CHGNet 0.3.0 (machine-learned potential) run on PuMn2Si2 (I4/mmm), (100) surface, 7.6 Å film finished: specific surface energy = 1.0 J m-2
rev-vdW-DF2 run on Rh3Ti2(001) (I4/mmm, #139), t_film = 7.5 Å (remark: doubtful: it includes the strain energy of another functional's geometry) finished: specific surface energy = 1.9 J m-2
HSE06 run on Ca2RbCl5(100) (Immm, #71), t_film = 6.3 Å finished: specific surface energy = 0.3 J m-2
r2SCAN run on Nb3B4 (Immm), (010) surface, 8.2 Å film finished: specific surface energy = 3.8 J m-2
PET-OMat-S (machine-learned potential) run on FeTa5(101) (P4/mmm, #123), t_film = 12.1 Å finished: specific surface energy = 2.5 J m-2
PBEsol run on Heusler SnPd2Y(110), t_film = 9.5 Å finished: specific surface energy = 1.1 J m-2
LDA run on Pt2AuSn6 (P-31m), (10-10) surface, 17.3 Å film (remark: doubtful: it includes the strain energy of another functional's geometry) finished: specific surface energy = 1.1 J m-2
r2SCAN run on BiAg2SbSe4(110) (Imma, #74), t_film = 8.6 Å finished: specific surface energy = 0.3 J m-2